Simulation summary

InN (space group P63mc) with 2.78% Ge occupancy of the In sites (8.9×10²⁰ Ge atoms per cm³), regularly spaced neutral dopants, constrained to the pristine r2SCAN cell, no SO coupling | LAK on r2SCAN geometries (remark: the same calculation in HSE06 missed its lab check) | Fermi level above the valence band edge 1.818 eV | rise of the absorption edge 1.626 eV | optical effective mass of the electrons 0.413 m_e | unscreened plasma energy 1.72 eV
cubic BN (F-43m) with Si at 3.12% of the B positions and a dopant density of 2.7 × 10²¹ /cm³, regularly spaced neutral dopants, constrained to the pristine r2SCAN cell, no SO coupling | r2SCAN (remark: the same calculation in HSE06 missed its lab check) | Fermi level above the valence band edge 5.538 eV | optical effective mass of the electrons 0.448 m_e | unscreened plasma energy 2.86 eV